Calculations on a neutral palladium antisite on the niobium site in Nb2Pd9Sb (P4/mmm, no. 123) (calculated in a cell of 24 atoms) with hybrid DFT (HSE06) yield a N(E) within ~0.4 eV of E_F of 0.359 states/eV per atom.